Computed values

- Co4ZnGa3 [R-3m, No. 166], (11-20) facet, 8.0 Å thick: DFT-PBEsol E_vac − EF 4.94 eV
- PdTl2Br2Cl4 [I4/mmm, No. 139], (100) facet, 6.9 Å thick: DFT-HSE06 calculated lowest direct bandgap 2.018 eV
- Cu2ZnGeTe4 [I-42m], Ag substituting for Cu, 1 in 8: DFT-HSE06 calculated energy separation between the highest filled and lowest empty states 0.385 eV
- Pd6CuAs [I4/mmm, No. 139], (100) facet, 8.1 Å thick: DFT-HSE06 electronic DOS in a window of about ±0.2 eV centered on the Fermi energy 0.452 states/eV per atom
- Sc4SnBiN2 [P-6m2, No. 187]: HSE12s electronic DOS in a window of about ±0.2 eV centered on the Fermi energy 0.405 states/eV per atom
- wurtz-stannite Cu2MnSiS4, neutral Si-on-Cu antisite, 32-atom supercell, elemental reference states: r²SCAN+rVV10 E_f 2.86 eV
- Sr4Ag [Fdd2, No. 43], (010) facet, 11.3 Å thick: DFT (LDA) E_vac − EF 2.67 eV
- Fr3Cu3As2 [R-3m, No. 166], substitutional Te impurity at the As site, 1-in-8 replacement: PET-MAD-S 1.6 (machine-learned potential) substitutional energy -0.25 eV
- TiRh5Ga4 [P4/mmm, No. 123]: DFT-r2SCAN volume 13.8 Å3/atom
- Rb2SnSb2 [C2/c], Si substituting for Sb, 1 in 12: DFT-r2SCAN net spin magnetic moment per cell 1 Bohr magnetons, maximum spin magnetic moment on a single atom 0.363 Bohr magnetons
- MoNi2Si3 [R3m, No. 160], (11-20) facet, 7.5 Å thick: DFT-PBEsol electronic DOS in a window of about ±0.2 eV centered on the Fermi energy 0.698 states/eV per atom
- NaMgLaTeO6 [P2_1/m, No. 11], substitutional Li impurity at the Na site, 1-in-4 replacement: DFT-PBEsol substitutional energy 0.11 eV
- Zr5CuSb3 [P6_3/mcm, No. 193], neutral Cu vacancy, 36-site supercell: DFT-r2SCAN average outward displacement of the defect's nearest neighbors -0.009 Å, displacement d_max of the most displaced host atom 0.136 Å
- Nb3Mo3Al2C4 [P3m1, No. 156], neutral interstitial Al, 48-site supercell: DFT-r2SCAN (remark: doubtful: the cells may differ in a second way, such as a distortion that only some of them made, so their differences needn't come from the stated change) electronic DOS in a window of about ±0.4 eV centered on the Fermi energy 0.505 states/eV per atom
- YRuO4 [P2_1/c, No. 14], (001) facet, 10.8 Å thick: DFT-HSE06 (remark: doubtful: it includes the strain energy of another functional's geometry) surface energy γ 1.06 J/m^2
- Ga4N3P [Pmn2_1, No. 31], neutral Ga vacancy (site 3 of 3), 32-site supercell: DFT-r2SCAN net spin magnetic moment per cell 3 Bohr magnetons, maximum spin magnetic moment on a single atom 0.607 Bohr magnetons
- Ge4SSe3, sheet: DFT-PBEsol IP 4.35 eV
- Ta10W [C2/m, No. 12], (001) facet, 12.3 Å thick: EAM (force field) surface energy γ 2.52 J/m^2
- Co2AlSi [P4/mmm], (110) surface, 11.4 Å film: DFT-r2SCAN electronic DOS in a window of about ±0.2 eV centered on the Fermi energy 0.579 states/eV per atom
- Ag3PSe4 [Pmn2_1, No. 31]: DFT-HSE06 calculated width of the largest electronic gap close to EF 1.446 eV, calculated energy separation between the highest filled and lowest empty states 1.446 eV
- Ca8As5Se [I-4, No. 82], substitutional Si impurity at the As site (site 1 of 2), 1-in-10 replacement: DFT-PBEsol substitutional energy 2.29 eV
- Ni2AuCuSn4 [P-3m1, No. 164]: SOGGA electronic DOS in a window of about ±0.4 eV centered on the Fermi energy 0.449 states/eV per atom
- calcium metasilicate-walstromite, substitutional Ag impurity at the Ca site (site 1 of 3), 1-in-6 replacement: DFT-PBEsol net spin magnetic moment per cell 1 Bohr magnetons, maximum spin magnetic moment on a single atom 0.483 Bohr magnetons
- γ-Sr2GeSe4: LAK (remark: doubtful: it includes the strain energy of another functional's geometry) ΔHf -1.45 eV per atom
- HfTiSi [Pnma, No. 62], (010) facet, 9.1 Å thick: DFT-r2SCAN electronic DOS in a window of about ±0.2 eV centered on the Fermi energy 0.888 states/eV per atom
- Zr5Ti3N8 [P2/m, No. 10], neutral Ti vacancy (site 3 of 3), 32-atom supercell, elemental reference states: r²SCAN+D3(BJ)-ATM E_f 3.49 eV
- Nb6FeSn2 [P31m, No. 157], substitutional Pb impurity at the Sn site, 1-in-6 replacement: r²SCAN+SOC electronic DOS in a window of about ±0.4 eV centered on the Fermi energy 0.724 states/eV per atom
- Cu2Ru3O8 [C2/m, No. 12], (100) facet, 4.7 Å thick: DFT-PBEsol electronic DOS in a window of about ±0.2 eV centered on the Fermi energy 0.687 states/eV per atom, DOS spin polarization near EF -26.98 %, maximum spin magnetic moment on a single atom 0.717 Bohr magnetons
- YTiGe [I4/mmm, No. 139], neutral Ti-on-Y antisite, 30-atom supercell, elemental reference states: DFT-r2SCAN E_f 1.12 eV
- BaSrAg8Zn2 [P-6m2, No. 187]: DFT-r2SCAN volume 21.6 Å3/atom
- fcc neptunium dihydride, (111) facet, 5.9 Å thick: DFT-PBEsol (remark: not the ground state) E_vac − EF 3.33 eV
- La6InAu11Ag3Ga9 [C222]: SCAN+rVV10 electronic DOS in a window of about ±0.4 eV centered on the Fermi energy 0.497 states/eV per atom